Calculations on SiMe3(NHSiMe3) adsorbed on amorphous SiO2 with 2.1 OSiMe3 and 2.1 OH per nm² (adsorbed as the whole molecule, 0.69 per square nanometre) with HSE06-D3//r2SCAN+rVV10 (remark: not checked against measurements; one small patch, and a learned potential made the glass; the surface is metastable, as it has a lower form) yield an Ead (negative values indicate attraction to the surface) of -0.89 eV.